At the HSE06 level, RePd₂PtO₆ (space group Cmmm) (remark: doubtful: it relaxed to a cell whose proportions differ from the given one's by over 8%) shows a computed energy band gap of 0.00 eV.

At the PBEsol level, Mg₆In₂O (space group P4/mmm) shows a ΔHf of -0.58 eV atom⁻¹.